First-principles data

vacancy-compensated Al-doped Pca2₁ ZrO2, Al on 6.25% of cation sites and vacancies on 1.56% of O sites, polar-phase (111) in-plane lattice, ε_∥ = +2%, this phase in its lowest-energy epitaxial orientation, single quasirandom Zr30Al2O63 supercell by HSE06 on r2SCAN+rVV10 geometries (remark: not checked against measurements; the polar phase is strongly distorted; the best-oriented polar phase is strongly distorted) -> energy of the highest filled state with respect to the polar Pca2_1 film's, with the anions as the alignment reference 0.00 eV, CBM position referenced to the CBM of the polar Pca21 film, using anion alignment 0.00 eV
vacancy-compensated Ca-doped Pca2₁ HfO2, Ca on 3.12% of cation sites and vacancies on 1.56% of O sites, polar-phase (001) in-plane lattice, ε_∥ = -1%, this phase in its lowest-energy epitaxial orientation, single quasirandom Hf31CaO63 supercell by HSE06 on r2SCAN+rVV10 geometries (remark: not checked against measurements) -> energy of the highest filled state with respect to the polar Pca2_1 film's, with the anions as the alignment reference 0.00 eV, CBM position referenced to the CBM of the polar Pca21 film, using anion alignment 0.00 eV